Calculated properties

Cs2PdS2 (space group Immm) / LAK / hole conductivity effective mass (directional harmonic mean) 1.297 m₀
GeSiO4 (space group P-42_1m), +1.6% biaxial strain in the (001) plane, other dimensions held / DFT (r2SCAN) / hole conductivity effective mass (directional harmonic mean) 1.344 m₀ / E(ε) − E(0) 6.733 meV atom⁻¹ / average in-plane stress (tensile positive) 8.236 GPa
MoWO6 (space group P4mm) / TPSS (remark: doubtful: the gap is so narrow that the bands may be inverted) / hole conductivity effective mass (directional harmonic mean) 1.639 m₀
Li2ScAlO4 (space group R-3m) / mBJ / hole conductivity effective mass (directional harmonic mean) 1.397 m₀
Mg4HgPbSe4Te2 (space group Cm), +3% biaxial strain in the (010) plane, other dimensions held / SCAN+rVV10 / hole conductivity effective mass (directional harmonic mean) 0.917 m₀
Sr2AuAsO6 (space group C2/m), -0.75% biaxial strain in the (010) plane / DFT (r2SCAN) / hole conductivity effective mass (directional harmonic mean) 2.804 m₀ / E(ε) − E(0) 1.186 meV atom⁻¹ / average in-plane stress (tensile positive) -1.668 GPa
GeH3BCl5PPb (space group P2_1/m), at 1 GPa / HSE06+D3(BJ) (remark: doubtful) / hole conductivity effective mass (directional harmonic mean) 2.670 m₀
Mg2Ti2Ir2InAl (space group P-4m2) / DFT (PBEsol) / hole conductivity effective mass (directional harmonic mean) 0.681 m₀ / median energy of optical transitions 2.366 eV